In5S7 (C2/m), neutral In vacancy (site 3 of 3), 36-atom cell by r2SCAN → mean outward relaxation of the nearest neighbours around the defect 0.118 Å, maximum host-atom displacement Δr_max 0.350 Å
cubic In1 S1 Sc3 (Pm-3m), neutral missing Sc atom, 40-atom cell by r2SCAN → mean outward relaxation of the nearest neighbours around the defect -0.264 Å, maximum host-atom displacement Δr_max 0.264 Å